- ScVLi₂O₄ (space group No. 10): DFT-PBE net magnetization 0.25 μ_B/atom